Computed values

Crystal & Symmetry & System & expt. & Functional & Remark & Formation energy [eV/atom] \\
\hline
SnWS$_2$Te$_2$ & P$\bar{6}$m2, hexagonal & - & - & rev-vdW-DF2 & - & -0.16 \\
Ga2MnO5 & Cmcm & - & - & PBE+U & - & -2.04 \\
Pt$_3$HfSSe$_7$ & Pm, monoclinic & - & - & DFT (PBE) & doubtful: it includes the strain energy of another functional's geometry & -0.57 \\
ordered GaTe$_{0.5}$Se$_{0.5}$ & P$\bar{6}$m2, hexagonal & P-6m2 order with 35% unlike pairs & - & PET-MAD-S 1.6+D3(BJ) (machine-learned potential) & - & -0.54 \\
Mo$_3$WZrHf & R3m, rhombohedral & - & - & PET-OMat-S (machine-learned potential) & - & -0.14 \\
Ti$_2$ZrNbO$_8$ & I$\bar{4}$m2, tetragonal & - & - & MACE-MPA-0 (machine-learned potential) & - & -3.01 \\
NiPt$_2$CoSi$_4$ & Pm, monoclinic & - & - & DFT (PBEsol) & doubtful: it includes the strain energy of another functional's geometry & -0.68 \\
Sr2TiRuO6 & I4/m & - & - & revPBE & doubtful: it includes the strain energy of another functional's geometry & -2.46 \\
TiHfPb$_2$O$_6$ & I4mm, tetragonal & - & - & DFT (PBEsol) & - & -2.53 \\
Au4Cd & R-3m & - & - & DFT (PBE) & - & -0.03 \\
HfTiGe2 & Pmma & - & - & DFT (PBEsol) & - & -0.52 \\
CrTi5ZrN7 & I4mm & - & - & MACE-MPA-0 (machine-learned potential) & - & -1.54 \\
Y$_2$SeTe$_2$ & P$\bar{6}$m2, hexagonal & - & - & MACE-MPA-0 (machine-learned potential) & - & -1.41 \\
SnPbSc$_2$O$_6$ & Pmn2$_1$, orthorhombic & - & - & MACE-MPA-0 (machine-learned potential) & - & -2.53 \\
GeV4C4Sn & Imm2 & - & - & MACE-MPA-0 (machine-learned potential) & - & 0.32 \\
GaCo$_3$NbTa & P$\bar{6}$m2, hexagonal & - & - & PET-OMat-S (machine-learned potential) & - & -0.28 \\
21R-silicon carbide & - & - & SiC (cubic, beta, F-43m): formation enthalpy -65.3 kJ/mol (298.15 K) & DFT (PBE) & doubtful: it includes the strain energy of another functional's geometry & -0.27 \\
niobium oxyphosphate (NbPO$_5$) & Cc, monoclinic & - & - & optB88-vdW & doubtful: it includes the strain energy of another functional's geometry & -2.40 \\
Al$_6$TaTi & C2/m, monoclinic & - & - & r2SCAN meta-GGA & - & -0.41 \\
Sr2ZrTiO6 & Pmm2 & - & - & DFT (PBE) & - & -3.19 \\
AgTaNbMo3 & Cmm2 & - & - & DFT-LDA & - & 0.10 \\
ordered Ge$_{0.375}$Si$_{0.625}$ & Amm2, orthorhombic & - & - & r2SCAN meta-GGA & doubtful: it includes the strain energy of another functional's geometry & 0.01 \\
Sn$_2$C$_3$Si$_3$ & Pm, monoclinic & - & - & r2SCAN meta-GGA & - & 0.72 \\
SnSrS$_2$ & P2$_1$/c, monoclinic & - & - & DFT-LDA & doubtful: it includes the strain energy of another functional's geometry & -1.42 \\